Relaxed structures from a DFT study of the gas-phase insertion HfF4 + GeH2 → Hf(GeH2F)F3

They can include metastable forms and fragments. Learned potentials proposed many of the starting structures.

A free molecule (4 F, 1 Ge, 2 H and 1 Hf atoms, singlet), relaxed in ωB97X-D3(BJ):
8
pbc="F F F"
Hf 0.775 0.891 -0.057
F 2.526 0.301 -0.534
F 0.348 2.102 -1.459
F 1.05 1.688 1.649
F -1.276 0.429 0.333
Ge -0.642 -1.417 -0.037
H -1.647 -1.848 -1.128
H -1.134 -2.146 1.233
